DFT results

Calculations on a Si vacancy near the interface of SiO2 on the polar faces of 4H-SiC (model 4) (6.4 Å into the 4H-SiC from interface 2, the C face, (000-1), of 4H-SiC against SiO2, at a site bonded to 4 C) with hybrid DFT (HSE06) (remark: one site in one model; a metastable level; the defect moves or rebonds away from this site; this method missed its lab check) yield a trap energy E_T − E_V for the +1/-1 transition, with E_V of 4H-SiC of 2.07 eV.